Computed values

Crystal	Case	Theory	Remark	Result
bare Si(100), with buckled dimers (p(2×2))	Si atom (bonded to 3 Cl and Si) of intact adsorbed Si2Cl6, coverage 0.85 per nm²	PBEsol ΔSCF on r²SCAN+rVV10 geometries	its lab check passed, but had no case like this; at best metastable, as a reacted form is lower; less sure, as electrons probably drifted into a level that the hole pulls down	Si 2p3/2 XPS peak position on a binding-energy scale zeroed at the adsorbate-free surface's vacuum level and calibrated with one measured line 106.94 eV; Si 2p3/2 relative binding energy (substrate line set to zero) 2.60 eV
SiO<sub>2</sub>(101) (α-cristobalite, single SiOH: 4.9 nm⁻²)	Si atom (in H5HfO3Si; bonded to 3 H and O) of the adsorbed product of the step Hf-O-H* + SiH3(NiPr2) → Hf-O-SiH3* + HNiPr2 (earlier: HfCl4 binds at O-H and loses Cl as HCl, then H2O replaces the grafted group's Cl with OH, releasing HCl (three times)), adsorbate coverage of 0.61 per nm²	HSE06 ΔSCF on r²SCAN+rVV10 geometries	its lab check passed, but had no case like this; the product may have lower forms	Si 2p3/2 XPS peak position on a binding-energy scale zeroed at the adsorbate-free surface's vacuum level and calibrated with one measured line 107.14 eV; Si 2p3/2 relative binding energy (substrate line set to zero) -1.55 eV
bare (010) surface of NiSi (space group Pnma, b < a and b < c)	surface Si atom (bonded to 4 Ni and Si, and to Cl of the adsorbate; 0.1 Å below the adsorbate-free surface's top heavy atom) beside intact adsorbed SiMeCl3, adsorbate coverage of 0.89 per nm²	PBEsol ΔSCF on r²SCAN+rVV10 geometries	its lab check passed, but had no case like this; the thin slab distorts; the surface is metastable, as it has a lower form; at best metastable, as a reacted form is lower	binding energy E<sub>b</sub> of the silicon 2p3/2 level with respect to the Fermi energy after calibration to one experimental line 100.10 eV; Si 2p3/2 relative binding energy (substrate line set to zero) 0.33 eV
β-Si3N4(0001) with 6.0 F and 6.0 NH per nm²	surface Si atom (bonded to F and 2 N, and to F of the adsorbate; 0.4 Å below the adsorbate-free surface's top heavy atom) beside reacted F2 (split into F (on N) and F (on Si)), adsorbate coverage of 0.67 per nm²	HSE06 ΔSCF on r²SCAN+rVV10 geometries	its lab check passed, but had no case like this; other products may be lower	Si 2p3/2 XPS peak position on a binding-energy scale zeroed at the adsorbate-free surface's vacuum level and calibrated with one measured line 108.10 eV; Si 2p3/2 relative binding energy (substrate line set to zero) 1.24 eV
bare amorphous InGaZnO4	Si atom (in H8NSi3; bonded to 3 H and N; Si-N 1.80 Å) of reacted trisilylamine (split into H8NSi3 (on O and Zn) and H (on Ga)), coverage 0.86 per nm²	r²SCAN ΔSCF on r²SCAN+rVV10 geometries	its lab check passed, but had no case like this; one small patch, and a learned potential made the glass; other products may be lower	Si 2p3/2 XPS peak position on a binding-energy scale zeroed at the adsorbate-free surface's vacuum level and calibrated with one measured line 107.37 eV
Si-terminated bare CoSi<sub>2</sub>(111) surface (outermost trilayer Si-Co-Si)	surface Si atom (bonded to 3 Co and Si, and to N of the adsorbate; 0.1 Å above the adsorbate-free surface's top heavy atom) beside reacted SiH(NMe2)3 (split into C6H18N3Si (on Co and Si) and H (on Co)), adsorbate coverage of 0.91 per nm²	RPBE ΔSCF on r²SCAN+rVV10 geometries	its lab check passed, but had no case like this; other products may be lower	binding energy E<sub>b</sub> of the silicon 2p3/2 level with respect to the Fermi energy after calibration to one experimental line 99.66 eV; Si 2p3/2 relative binding energy (substrate line set to zero) 0.17 eV
bare Mo(110) slab	Si atom (bonded to 2 H and N, and to 2 Mo of the surface; one of 2 alike) of intact adsorbed trisilylamine, adsorbate coverage of 0.89 per nm²	PBEsol ΔSCF on r²SCAN+rVV10 geometries	its lab check passed, but had no case like this; partly dissociated, with a bond stretched by over 18%; at best metastable, as a reacted form is lower	binding energy E<sub>b</sub> of the silicon 2p3/2 level with respect to the Fermi energy after calibration to one experimental line 100.53 eV
bare Ir(111)	Si atom (in Cl3Si; bonded to 3 Cl, and to Ir of the surface) of reacted Si2Cl6 (split into Cl2Si (on Ir), Cl3Si (on Ir) and Cl (on Ir)), coverage 0.98 per nm²	r²SCAN ΔSCF on r²SCAN+rVV10 geometries	its lab check passed, but had no case like this; other products may be lower	binding energy E<sub>b</sub> of the silicon 2p3/2 level with respect to the Fermi energy after calibration to one experimental line 101.37 eV
amorphous HfO2 with 6.7 OH per nm²	Si atom (bonded to 3 C and Cl) of intact adsorbed SiMe3Cl, coverage 0.84 per nm²	r²SCAN ΔSCF on r²SCAN+rVV10 geometries	its lab check passed, but had no case like this; one small patch, and a learned potential made the glass	Si 2p3/2 XPS peak position on a binding-energy scale zeroed at the adsorbate-free surface's vacuum level and calibrated with one measured line 106.22 eV
bare TiSi<sub>2</sub> (001) substrate (C54 phase)	Si atom (bonded to 2 H and 2 Cl, and to Ti and 2 Si of the surface) of intact adsorbed SiH2Cl2, adsorbate coverage of 0.64 per nm²	PBEsol ΔSCF on r²SCAN+rVV10 geometries	its lab check passed, but had no case like this; the thin slab distorts; the surface is metastable, as it has a lower form; at best metastable, as a reacted form is lower	binding energy E<sub>b</sub> of the silicon 2p3/2 level with respect to the Fermi energy after calibration to one experimental line 100.99 eV; Si 2p3/2 relative binding energy (substrate line set to zero) 1.83 eV
clean (100)-oriented TiN surface	Si atom (in C3H7Cl2Si; bonded to C and 2 Cl, and to Ti of the surface) of reacted Si(nPr)Cl3 (split into C3H7Cl2Si (on Ti) and Cl (on Ti)), adsorbate coverage of 0.86 per nm²	RPBE ΔSCF on r²SCAN+rVV10 geometries	its lab check passed, but had no case like this; other products may be lower	binding energy E<sub>b</sub> of the silicon 2p3/2 level with respect to the Fermi energy after calibration to one experimental line 101.06 eV
OH-terminated amorphous Al<sub>2</sub>O<sub>3</sub> (7.2 OH nm⁻²)	Si atom (in Br3Si; bonded to 3 Br, and to O of the surface) of reacted SiBr4 (split into Br3HOSi (with OH from the slab, with no bond to the surface) and Br (on Al)), adsorbate coverage of 0.90 per nm²	r²SCAN ΔSCF on r²SCAN+rVV10 geometries	its lab check passed, but had no case like this; one small patch, and a learned potential made the glass; the surface is metastable, as it has a lower form; other products may be lower	Si 2p3/2 XPS peak position on a binding-energy scale zeroed at the adsorbate-free surface's vacuum level and calibrated with one measured line 108.15 eV
clean (111) facet of bixbyite-structured In<sub>2</sub>O<sub>3</sub>	Si atom (in C3H9Si; bonded to 3 C, and to O of the surface) of the adsorbed product of the step SiMe3(NMe2) → SiMe3* + NMe2*, adsorbate coverage of 0.56 per nm²	HSE06 ΔSCF on r²SCAN+rVV10 geometries	its lab check passed, but had no case like this; the product may have lower forms	Si 2p3/2 XPS peak position on a binding-energy scale zeroed at the adsorbate-free surface's vacuum level and calibrated with one measured line 105.91 eV